compound, symmetry, case, theory, remark, result, lab value
MgCdZn₂S₄, Amm2, -, DFT (LDA), -, formation energy -0.99 eV atom⁻¹, -
MnB₄, Pnnm, -, DFT-PBEsol, -, unit cell dimension a 4.566 angstrom; unit-cell parameter b 5.333 angstrom; unit-cell edge length c 2.918 angstrom; crystallographic density Dx 4.589 g/cm3; average nearest-neighbour interatomic distance 1.769 angstrom, MnB4 (monoclinic): density 4.45 g/cm³ (theoretical density)
Li₃MoO₃F₃, R3, ε_biax = +2% in the (0001) plane, r2SCAN+SOC, -, strain energy 3.615 meV/atom; avg. in-plane stress (+ = tension) 2.745 GPa, -
VTi3Si2Ge2, Pm, on the lattice of ZrTi3Si2Ge2, DFT-r2SCAN, -, electron-phonon interaction constant lambda 0.327; mean free path le of conduction electrons at room temperature 4.260 nm, -
NaAsS₂, Cc, -, DFT-PBEsol, -, compression modulus 19 GPa, -
MgZn2Se3, P63mc, -, DFT-HSE06, doubtful: it includes the strain energy of another functional's geometry, formation energy -1.04 eV atom⁻¹, -
CdZn₃SeTe₃, Amm2, ε_biax = +1% in the (010) plane, DFT (LDA), -, strain energy 1.674 meV/atom; avg. in-plane stress (+ = tension) 0.981 GPa, -
MoSi2-type Au₂Al, I4/mmm, ε_biax = +2% in the (110) plane, DFT-HSE06, without LO-TO splitting, maximum zone-center phonon frequency (no LO-TO splitting) 232 cm^-1, -
BaAlP₂O₈, P-3m1, -, MACE-MPA-0 (machine-learned potential), -, formation energy -2.72 eV atom⁻¹, -
Ba₂TiZrO₆, Amm2, -, DFT-HSE06, -, cell volume per atom 14.0 Å3/atom, -
Mo3W5, Cmmm, -, HISS, -, computed Eg 0.00 eV, -
Y₂NiZnSi₂, Pmm2, -, PET-OMat-S (machine-learned potential), -, compression modulus 92 GPa, -
BeCdSe₂, Pmn2₁, -, B3LYP, -, computed Eg 2.77 eV, -
CrFeF₆, R-3, -, LAK, not the ground state; doubtful: it includes the strain energy of another functional's geometry, energy relative to the composition-weighted average of CrF₃ and FeF₃ in their R-3c forms -6.371 meV/atom, -
RbK3S2, P-4m2, -, PET-OMAD-S (machine-learned potential), without LO-TO splitting, maximum zone-center phonon frequency (no LO-TO splitting) 182 cm^-1, -
BaMgZnAl, F-43m, under 1.5 GPa pressure, DFT-r2SCAN, -, lowest optical phonon frequency at Γ (imaginary shown as negative) 91.66 cm^-1, -